Calculated properties

When F replacing O (4-fold site) in KLaO6Ti2 (C2/m, no. 12) (1 in 18) is calculated with r2SCAN meta-GGA, the a-axis length is 11.42 Å, the b is 5.449 Å, the c-axis lattice parameter is 5.885 Å, the mean dopant-site bond length (CN = 2) is 2.172 Å and the relative change in volume per atom is 0.723 %.
When the (100) surface of CdHgOSe (Pca21) (10.0 Å film) is calculated with HSE12s+SOC (remark: doubtful: this k-mesh is coarse for a metal), the EA is 4.81 eV.
When a Mo5W4Zr(110) slab (P4/mmm, no. 123) (6.7 Å film) is calculated with EAM (force field), the specific surface energy is 2.36 J m-2.
We ran r2SCAN+rVV10 on a Fe4MnNi5(101) slab (P4/m, no. 83) (8.9 Å film) and found that its work function is 4.12 eV.
We ran HSE06 hybrid DFT on K substituting for Sr in Sr2ZnWO6 (I4/m) (1 in 6) (remark: doubtful) and found that its calculated max. energy gap near E_F is 3.941 eV and its net spin magnetization integrated over the cell is 0.999 Bohr magnetons.
When a LaSe2(100) slab (Immm, no. 71) (8.6 Å film) is calculated with HSE06 hybrid DFT, the EA is 3.65 eV.
We ran r2SCAN meta-GGA on infinite-layer BaCuO2 and found that its electronic DOS in a window of about ±0.4 eV centered on the Fermi energy is 0.201 states/eV per atom, its Hill-averaged shear modulus G_H is 61.61 GPa, its modulus of elasticity (Hill average) is 156.1 GPa, its elastic tensor component C11 is 204.5 GPa, its elastic tensor component C12 is 100.4 GPa and its elastic tensor component C13 is 57.06 GPa.
We ran PBEsol+DMFT on a neutral Ni-site vacancy (site 1 of 2) in AsNi2O6Sc (R3, no. 146) (40-atom cell) and found that its maximum long-time d-shell magnetic moment in the paramagnetic phase is 1.794 Bohr magnetons and its largest unscreened (instantaneous) d-shell local moment is 1.877 Bohr magnetons.
We ran OFR2 on Sb replacing Te (next to 3 Hg and 1 Zn) in Hg2S3TeZn2 (Pm, no. 6) (1 in 4) and found that its calculated energy of the lowest unoccupied state relative to the highest occupied state is 0.000 eV.
When CrMn3S6 (R-3, no. 148) is calculated with DFT (PBEsol), the electronic DOS in a window of about ±0.4 eV centered on the Fermi energy is 0.575 states/eV per atom, the degree of spin polarisation around E_F is -15.07 % and the largest on-site spin moment is 2.323 Bohr magnetons.
We ran HSE06 hybrid DFT on a neutral H vacancy (10-fold site) in a sheet of LuH2Br (32-atom cell) (remark: doubtful) and found that its net spin magnetization integrated over the cell is 0.500 Bohr magnetons and its largest on-site spin moment is 0.056 Bohr magnetons.
We ran MS0 on an AgIn3Ir2Y3(10-10) slab (P-62m, no. 189) (19.7 Å film) and found that its work function is 3.35 eV.
We ran MACE-MPA-0+D3(BJ) (machine-learned potential) on BiCsSr (P4/nmm, no. 129) and found that its heat of formation is -0.70 eV atom⁻¹.
When a neutral Zr-on-Ba antisite defect in Ba2O6YZr (C2/m, no. 12) (30-atom cell) is calculated with DFT (PBEsol), the electronic DOS in a window of about ±0.4 eV centered on the Fermi energy is 0.574 states/eV per atom.
We ran PET-OMat-S (machine-learned potential) on I replacing Te in GeLi2MgTe4 (I-4, no. 82) (1 in 16) and found that its substitutional energy is -0.21 eV.
We ran r2SCAN meta-GGA on Sb replacing Pt (site 3 of 4) in a sheet of Pt4S3Se5 (1 in 12) (remark: doubtful) and found that its work function is 4.50 eV.
When C2S2Ti3Zr (P3m1, no. 156) is calculated with HSE06 hybrid DFT, the electronic DOS in a window of about ±0.2 eV centered on the Fermi energy is 0.197 states/eV per atom.
We ran DFT (PBEsol) on AgAu2Ga2Sc (P-3m1, no. 164) and found that its calculated bandgap is 0.00 eV.
When Ge replacing O (4-fold site) in perovskite GaO3Y (Pnma, no. 62) (1 in 24) is calculated with DFT (PBEsol), the substitutional energy is 9.32 eV.
We ran PET-MAD-S 1.6 (machine-learned potential) on V5Ga2Si (I4/mcm) and found that its heat of formation is -0.34 eV atom⁻¹.
When In replacing Al (next to 8 Al and 4 Nb) in Al5NbTi2 (I4/mmm, no. 139) (1 in 25) is calculated with AM05, the electronic DOS in a window of about ±0.4 eV centered on the Fermi energy is 0.621 states/eV per atom.
We ran r2SCAN meta-GGA on PbSe (P63/mmc, no. 194) and found that its a-axis length is 4.273 Å, its c-axis lattice parameter is 7.558 Å, its ρ_calc is 7.954 g/cm^3, its ⟨d_NN⟩ is 3.107 Å and its min. internuclear distance is 3.107 Å. When PbSe (Fm-3m) is measured, the density is 8.15 g/cm³ (300 K).
We ran HISS on an AlGa2N2P(100) slab (Imm2, no. 44) (8.5 Å film) (remark: doubtful: it includes the strain energy of another functional's geometry) and found that its specific surface energy is 1.06 J m-2.
We ran HISS on an AlB2Fe2(101) slab (P4/mbm, no. 127) (8.8 Å film) and found that its magnetization M is 0.80 Bohr magnetons per atom.
We ran DFT (PBEsol) on the (110) surface of Ti3WNi2 (P4/mmm) (4.4 Å film) and found that its specific surface energy is 2.22 J m-2.
When Pd replacing Sn (10-fold site) in AuNi2Sn4 (R-3m, no. 166) (1 in 16) is calculated with r2SCAN meta-GGA, the electronic DOS in a window of about ±0.4 eV centered on the Fermi energy is 0.368 states/eV per atom.
We ran DFT (PBEsol) on vanadium replacing Zr in a sheet of S2Zr (25% V) and found that its calculated energy of the lowest unoccupied state relative to the highest occupied state is 0.000 eV.
We ran AM05 on Br replacing Sb in B3 AlSb (1 in 16) (remark: doubtful) and found that its net spin magnetization integrated over the cell is 0.254 Bohr magnetons and its largest on-site spin moment is 0.007 Bohr magnetons.
When Zn replacing In (site 4 of 6) in GaIn3S2Se2 (P3m1, no. 156) (1 in 18) is calculated with HSE06+D3(BJ), the calculated max. energy gap near E_F is 0.907 eV, the calculated energy of the lowest unoccupied state relative to the highest occupied state is 0.093 eV, the net spin magnetization integrated over the cell is 1 Bohr magnetons and the largest on-site spin moment is 0.146 Bohr magnetons.
We ran HSE06 hybrid DFT on a CsS2Tb(11-20) slab (R-3m, no. 166) (8.1 Å film) and found that its calculated bandgap is 3.12 eV.
When AsIn6Sb5 (Amm2, no. 38) is calculated with HSE06 hybrid DFT (remark: doubtful: it includes the strain energy of another functional's geometry), the heat of formation is -0.03 eV atom⁻¹.
When a La5Sb6Y(010) slab (C2/m, no. 12) (13.6 Å film) is calculated with r2SCAN meta-GGA, the electronic DOS in a window of about ±0.2 eV centered on the Fermi energy is 0.139 states/eV per atom.